Simulation summary

With r2SCAN meta-GGA, we obtain for RbNbO2Cl2 (Amm2) a D_calc of 3.53 g/cm^3 and an atomisation energy per atom of 4.96 eV/atom.
Calculations on strontium hydride iodide (P4/nmm) with r²SCAN+rVV10 yield a pressure coefficient of the mean refractive index of 61.82 10⁻³ per GPa, a maximum stress-optic coefficient of 46.22 per TPa, a maximum acousto-optic figure of merit M_2 for longitudinal waves of 207.46 10⁻¹⁵ s³/kg and a maximum Brillouin figure of merit n⁷p²/(ρv) of 632 10⁻⁹ m² s/kg.
With r2SCAN meta-GGA, we obtain for La₂Th₂O₄Te₃ (I4/mmm) an average volume per atom of 22.3 Å^3/atom.
With DFT (PBE), we obtain for CaPt₄Si₄ (I422) a ΔE_f of -0.68 eV/atom.
Calculations on RbTaCl₆ (C2/c) with r²SCAN+rVV10 yield a D_calc of 3.73 g/cm^3, a decomposition energy ΔE_d (compound minus competing phases) of -82 meV/atom and an atomisation energy per atom of 4.02 eV/atom.
With an independent-particle absorption spectrum (r²SCAN, shifted to HSE06's gap), we obtain for Ba₂HfTiO₆ (Fm3̄m) a birefringence at a wavelength of 589 nm of 0.000, a refractive index n (λ = 589 nm) of 2.20 and a calculated optical absorption edge minus bandgap of 0.15 eV.
Calculations on ReGa4 (Im-3m) with r2SCAN meta-GGA yield an average volume per atom of 19.0 Å^3/atom.
Calculations on Lu2ZnO2I4 (P-4m2) with r2SCAN meta-GGA yield a magnetic moment of 0.00 Bohr magnetons per atom.